First-principles data

- MgZr$_{3}$Ti$_{2}$ (space group P4/mmm), neutral $\mathrm{Zr_{Mg}}$, simulation box of 24 atoms: GGA-PBEsol mean density of states in a window of roughly ±0.4 eV centred on E$_{F}$ 1.263 states/eV per atom
- TaMo2S6 (space group Cm): OFR2 mean density of states in a window of roughly ±0.4 eV centred on E$_{F}$ 0.301 states/eV per atom
- Ta$_{2}$CN (space group P-6m2), $\mathrm{Ti_{Ta}}$ (site 1 of 4), with 4.17% titanium: r²SCAN mean density of states in a window of roughly ±0.4 eV centred on E$_{F}$ 0.520 states/eV per atom
- Mg2Sc3MnS8 (space group R-3m), Bi substituting for Mg, 1 in 4: r²SCAN mean density of states in a window of roughly ±0.4 eV centred on E$_{F}$ 0.133 states/eV per atom, spin polarization near E$_{F}$ 96.56 %, total magnetic moment per cell 9 μB, maximum spin magnetic moment on a single atom 4.364 μB
- Zr$_{5}$Sb$_{3}$P (space group P6$_{3}$/mcm), neutral $\mathrm{N_{i}}$, simulation box of 36 atoms: HSE mean density of states in a window of roughly ±0.4 eV centred on E$_{F}$ 0.433 states/eV per atom
- La4PdAg3 (space group P4/mmm): r²SCAN+SOC mean density of states in a window of roughly ±0.4 eV centred on E$_{F}$ 0.914 states/eV per atom
- Ti$_{2}$SiMoC$_{4}$ (space group P3m1), $\mathrm{Ga_{Si}}$ (site 1 of 2), sublattice concentration 1/6: GGA-PBEsol mean density of states in a window of roughly ±0.4 eV centred on E$_{F}$ 0.385 states/eV per atom
- NbCoAl5 (space group P4/mmm), Ir substituting for Co, 1 in 4: r²SCAN mean density of states in a window of roughly ±0.4 eV centred on E$_{F}$ 0.442 states/eV per atom
- Y$_{3}$RhAl$_{3}$Sn$_{2}$ (space group P31m), neutral $\mathrm{Y_{i}}$, simulation box of 27 atoms: HSE (remark: doubtful: a label or description may not fit the structure that was computed) mean density of states in a window of roughly ±0.4 eV centred on E$_{F}$ 0.367 states/eV per atom
- FePt2Ni9 (space group P4/mmm), Ag substituting for Pt, 1 in 8: BEEF-vdW mean density of states in a window of roughly ±0.4 eV centred on E$_{F}$ 1.205 states/eV per atom, spin polarization near E$_{F}$ -57.01 %, total magnetic moment per cell 36.78 μB, maximum spin magnetic moment on a single atom 2.889 μB
- YCu$_{4}$Ga (space group Cmmm), neutral $\mathrm{V_{Y}}$, simulation box of 36 atoms: HSE mean density of states in a window of roughly ±0.4 eV centred on E$_{F}$ 0.375 states/eV per atom
- ZrTa$_{5}$Mo$_{6}$ (space group C2/m), neutral $\mathrm{Zr_{Ta}}$ (site 1 of 3), simulation box of 24 atoms: optB88-vdW mean density of states in a window of roughly ±0.4 eV centred on E$_{F}$ 0.966 states/eV per atom